First-principles data

With DFT-HSE06, we obtain for an atomically thin sheet of CrSe6Ta2 (C2/m) (1 ML) a DOS within ~0.2 eV of EF of 0.229 states/eV per atom, a spin polarization near the Fermi level of -46.74 % and a largest local spin magnetic moment μ_spin of 3.028 μ_B. With DFT-r2SCAN, we obtain for IrPt(100) (P4/nmm) (film 5.5 angstroms in thickness) a DOS within ~0.2 eV of EF of 1.038 states/eV per atom. With HSE12, we obtain for CoIn2NiSb2(11-20) (R3m) (film 8.7 angstroms in thickness) a DOS within ~0.2 eV of EF of 0.352 states/eV per atom. Calculations on a (001) thin film of VW (~9 Å thick ({110} of the parent cubic lattice)) with DFT-PBEsol yield a DOS within ~0.2 eV of EF of 0.909 states/eV per atom. With DFT-r2SCAN, we obtain for Sc2Zn2Zr3(11-20) (R3m) (film 11.9 angstroms in thickness) a DOS within ~0.2 eV of EF of 0.938 states/eV per atom. Calculations on the (110) surface of Ag7Cu3 (P4/mmm) (6.0 Å film) with r²SCAN+rVV10 (remark: doubtful) yield a DOS within ~0.2 eV of EF of 0.246 states/eV per atom. Calculations on Hf3Si2(100) (P4/mbm) (film 17.4 angstroms in thickness) with DFT (LDA) yield a DOS within ~0.2 eV of EF of 0.811 states/eV per atom. With DFT-HSE06, we obtain for FeMnNi2(11-20) (R3m) (film 3.7 angstroms in thickness) (remark: doubtful: the result may owe much to the strain of another method's geometry) a DOS within ~0.2 eV of EF of 0.172 states/eV per atom, a spin polarization near the Fermi level of 25.75 % and a largest local spin magnetic moment μ_spin of 4.158 μ_B. With DFT-HSE06, we obtain for the (010) surface of Ti5Ge (Cmmm) (19.1 Å film) a DOS within ~0.2 eV of EF of 0.774 states/eV per atom. With DFT-HSE06, we obtain for AuIn2NiPd(11-20) (P3m1) (film 8.7 angstroms in thickness) (remark: doubtful) a DOS within ~0.2 eV of EF of 0.377 states/eV per atom. Calculations on a (111) thin film of CmPd3 (~7 Å thick, outermost Cm replaced by Zr) with DFT-HSE06 yield a DOS within ~0.2 eV of EF of 0.366 states/eV per atom, a spin polarization near the Fermi level of 3.16 % and a largest local spin magnetic moment μ_spin of 6.750 μ_B. Calculations on the (110) surface of LaSb (lanthanum monoantimonide) (P4/mmm) (film 11.7 angstroms in thickness) with DFT-PBEsol (remark: doubtful) yield a DOS within ~0.2 eV of EF of 0.522 states/eV per atom. With DFT-r2SCAN, we obtain for the (11-20) surface of BaSrAg2Zn2 (P-3m1) (6.9 Å film) (remark: doubtful) a DOS within ~0.2 eV of EF of 0.687 states/eV per atom. With TASK, we obtain for RbO2 (rubidium hyperoxide) (C2/c) a DOS within ~0.2 eV of EF of 1.871 states/eV per atom. With DFT-r2SCAN, we obtain for Cr2V(001) (I4/mmm) (film 4.3 angstroms in thickness) (remark: doubtful) a DOS within ~0.2 eV of EF of 0.906 states/eV per atom, a spin polarization near the Fermi level of -37.05 % and a largest local spin magnetic moment μ_spin of 3.662 μ_B. With DFT-PBEsol, we obtain for the (001) surface of ScNbGe (P4/nmm) (22.1 Å film) a DOS within ~0.2 eV of EF of 0.914 states/eV per atom.